Computed values

orthorhombic O4 Si1 Ti1 (No. 65) / HSE03 / calculated VBM–CBM gap: 2.3 eV